Computed values

barium copper sulfur fluoride (BaCuSF) (P4/nmm, No. 129); r²SCAN, quasi-harmonic to first order; mean linear thermal expansion at 300 K by r2SCAN: 22.9 10⁻⁶/K; mean Grüneisen parameter at 300 K by r2SCAN: 2.19; thermal pressure coefficient at 300 K by r2SCAN: 4.47 MPa/K
orthorhombic barium metasilicate; r²SCAN; bulk modulus: 61 GPa
LaBiOS2 (P4/nmm), (001) surface; r²SCAN+rVV10; surface energy: 0.29 J/m2
YZr3N4 (Pm-3m); r²SCAN; volume: 12.6 Å³/atom
alpha-quartz BeF2 (P3121); r²SCAN; density: 2.40 g/cm³; energy above competing phases: -2038 meV/atom; cohesive energy: 5.36 eV/atom [experiment: BeF2 (amorphous, glass): density 1.99 g/cm³; BeF2 (phase not stated): cohesive energy 359.4 kcal/mol, or 5.195 eV per atom]
BiAl(BO3)2 (C2); AFQMC on cohesion (with the RPA's size correction); cohesive energy by AFQMC: 5.94 eV per atom; share of the cohesive energy that comes from correlation: 31.8 %
MgTi₄N₅ (C2/m, No. 12); r²SCAN; bulk modulus: 266 GPa
BaPbO3 (Imma); r²SCAN; formation energy: -1.92 eV/atom
barium tetrahydroaluminate (BaAl₂H₈) (P4/mnc, No. 128), (101) surface; r²SCAN; surface energy: 0.20 J/m2
Rb₂Sr(CO₃)₂ (R3̄m, No. 166); r²SCAN; volume: 15.8 Å³/atom
La₄Ir₆O₁₉ (I23, No. 197); r²SCAN; formation energy: -1.90 eV/atom
La₂Ni₄AlSi₃(102) (P4mm, No. 99), non-spin-polarized; r²SCAN; surface energy: 1.35 J/m2